Calculated properties

r2SCAN + spin-orbit coupling run on CsLiHgS2 (#67) finished: valence-band spin splitting = 0.00 meV, spin-splitting coefficient αVB = 0.00 eV Å, conduction-band spin splitting = 0.00 meV, conduction-band spin-splitting coefficient α = 0.00 eV Å
r²SCAN run on ordered Hf0.25Zr0.75Fe (#123) finished: ε2 at 3 eV excluding the intraband (Drude) term = 21, ε2 at 5 eV excluding the intraband (Drude) term = 13